First-principles data

A (0001) slab of BaPt<sub>2</sub>Al in P6<sub>3</sub>/mmc, No. 194 was studied in learned potential, on a structure that it relaxed and DFT didn't, where its MLIP adsorption energy of CO at the MLIP-relaxed geometry, without DFT relaxation equals -1.04 eV.